Computed values

P63mc ZnO containing 2.6×10²¹ cm⁻³ of Mo_Zn substitutional defects (6.25% of Zn sites), q = 0 dopants in a periodic supercell, undoped-host r2SCAN lattice parameters, site symmetry Cs, scalar-relativistic; HSE06 on r²SCAN geometries (remark: not checked against measurements; another form is close in energy, and other methods may prefer it); mean energy of the lowest minority-spin Mo d level in the conduction band (above the valence band edge): 5.24 eV; bottom of the lowest minority-spin Mo d level in the conduction band (above the valence band edge): 5.20 eV; top of the lowest minority-spin Mo d level in the conduction band (above the valence band edge): 5.27 eV; filling of the lowest minority-spin Mo d level in the conduction band: 0.0 %; share on Mo of the lowest minority-spin Mo d level in the conduction band: 69 %